compound & space group & system & functional & remark & highest zone-center phonon [cm-1] \\
\hline
Ta8N & P4_2/mnm & - & r2SCAN meta-GGA & without LO-TO splitting & 682 \\
SrRhBr6 & R-3m & - & DFT (PBEsol) & without LO-TO splitting & 238 \\
HfZrV2N4 & R3m & - & PET-OMat-S (machine-learned potential) & without LO-TO splitting & 552 \\
L10 NiFe & P4/mmm & +2.25% uniaxial deformation along [110] & CHGNet 0.3.0 (machine-learned potential) & without LO-TO splitting & 157 \\
Co2Cu3 & R-3m & - & DFT (PBEsol) & without LO-TO splitting & 312 \\
CsPdO6Cl & P312 & - & SevenNet-l3i5 (machine-learned potential) & without LO-TO splitting & 620 \\
Ta4V3 & P6/mmm & - & DFT (PBEsol) & without LO-TO splitting & 302 \\
V2TaGe6 & C222 & - & MACE-MPA-0 (machine-learned potential) & without LO-TO splitting & 266 \\
Cr2FeGaN & P4/mmm & - & DFT-LDA & without LO-TO splitting & 658 \\
NbFe2Si & Fm-3m & - & SevenNet-0 (machine-learned potential) & without LO-TO splitting & 268 \\
ordered InAs0.2Sb0.8 & Cmmm & - & PET-OMAD-S (machine-learned potential) & without LO-TO splitting & 137 \\
cadmium orthogermanate (Cd2GeO4) & I-42d & - & MACE-MPA-0 (machine-learned potential) & without LO-TO splitting & 688 \\
NbPt2Al5 & I4/mmm & - & MACE-MPA-0 (machine-learned potential) & without LO-TO splitting & 322 \\
Ru13Sn3 & Pm-3m & - & PET-OMat-S (machine-learned potential) & without LO-TO splitting & 220 \\
Ba2FeNi3P8 & P-4m2 & - & SevenNet-l3i5 (machine-learned potential) & without LO-TO splitting & 477 \\
LaScAl2O6 & R32 & - & SevenNet-l3i5 (machine-learned potential) & without LO-TO splitting & 729 \\
IrPb2 & Fm-3m & - & PET-MAD-S 1.6 (machine-learned potential) & without LO-TO splitting & 114 \\
Lu3Ta2N5O2 & I4/mmm & - & MACE-MPA-0 (machine-learned potential) & without LO-TO splitting & 970 \\
Zr4AlCdC2 & P-6m2 & - & PET-MAD-S 1.6 (machine-learned potential) & without LO-TO splitting & 558 \\
AlW7 & P4/mmm & - & GFN1-xTB (tight binding) & without LO-TO splitting & 263 \\
Zr2PtIr3Si4 & P-4m2 & - & DFT (PBEsol) & without LO-TO splitting & 508 \\
wurtzite aluminium phosphide & P6_3mc & -0.75% equibiaxial strain in (0001) & DFT (PBEsol) & without LO-TO splitting & 440 \\
SrMgAg2In2 & P-3m1 & - & HSE12s & without LO-TO splitting & 177 \\
SnHg2STe2 & P3m1 & - & r2SCAN meta-GGA & without LO-TO splitting & 205 \\
Nb2MoWS10 & P-4m2 & - & PET-OMAD-S (machine-learned potential) & without LO-TO splitting & 504 \\
TiNiSi3 & Cmmm & - & PET-OMat-S (machine-learned potential) & without LO-TO splitting & 532 \\
Ta8Li & I4/mmm & - & PET-OMAD-S (machine-learned potential) & without LO-TO splitting & 473 \\
MgTlO6Br & P312 & - & DFT (PBEsol) & without LO-TO splitting & 609 \\
Sc2ZrIn & P4/mmm & - & DFT (PBEsol) & without LO-TO splitting & 213 \\
C2H10N2O5 & P21212 & - & rVV10 & without LO-TO splitting & 3220 \\
AgZn5 & P4/mmm & - & HSE12s & without LO-TO splitting & 165 \\
A15 V3Pb & Pm-3n & - & HSE06 hybrid DFT & without LO-TO splitting & 258 \\